DFT results

Within WC, half-Heusler LiMgBi (space group F-43m) is found to have a calculated Eg^dir of 0.646 eV. Experimentally, it has a band gap of 0.4 eV (antifluorite type).
Within DFT-HSE06, a sheet of BiAs3Se2Te4 (on the lattice of BiSb3Se2Te4) is found to have a calculated Eg^dir of 1.213 eV.